Simulation summary

hexagonal Na4MgInPb2 (P-6m2) / PET-OMAD-S (machine-learned potential) (remark: doubtful: the cell and its end members may not have kept one structure) / mixing energy relative to Na2MgPb and Na2InPb in the P63/mmc structure: 0.717 meV/atom
hexagonal Na8MgIn3Pb4 (P-6m2) / DFT-PBE (remark: doubtful: the cell and its end members may not have kept one structure) / mixing energy relative to Na2MgPb and Na2InPb in the P63/mmc structure: -3.977 meV/atom